[HISS] Cs2RbFeF6(1 1 0) surface [No. 225], 6.5 Å film: largest spin moment on one atom = 4.285 μB
[r2SCAN] nickel tantalate(0 0 1) surface [No. 136], 13.5 Å film: largest spin moment on one atom = 1.698 μB
[HSE06] VSnS2Se2 [P-3m1]: largest spin moment on one atom = 1.387 μB
[r2SCAN] scheelite-type YVO4 [I41/a], Cd substituting for Y, 1 in 4: largest spin moment on one atom = 0.127 μB
[DD-r2SCANH] ordered WS0.5SeTe0.5 [No. 156], neutral vacant W site (VW) (next to 3 Se and 3 Te), 24-atom cell: largest spin moment on one atom = 0.000 μB
[DD-r2SCANH] K2AuSb [No. 63], neutral K interstitial (K_i), 32-atom cell: largest spin moment on one atom = 0.025 μB
[HSE06] Cd6MgMnS4Se4 [No. 10]: largest spin moment on one atom = 4.471 μB
[mBJ] Sc2MnTeO8 [No. 65]: largest spin moment on one atom = 2.567 μB
[r2SCAN] RbCrSe2 [No. 160]: largest spin moment on one atom = 3.211 μB
[r2SCAN] MgLa2RhO6 [P21/c], (010) surface, 8.4 Å film: largest spin moment on one atom = 0.534 μB
[HSE06] TbAgTe2 [P-421m], (001) surface, 9.4 Å film (remark: not the ground state): largest spin moment on one atom = 5.933 μB
[r2SCAN] BaMg2As2O8 [No. 148], Mo-for-As substitution (MoAs), 1 in 8 (remark: doubtful: differences from other cells or methods may come from unequal k-meshes, smearings or other settings): largest spin moment on one atom = 0.510 μB